r2SCAN meta-GGA predicts that Ba3SrZr4O12 in Cmcm has a theoretical band gap of 3.86 eV.
r2SCAN meta-GGA predicts that Ta3V3C in I4_1/amd has a net moment of 0.00 μB per atom.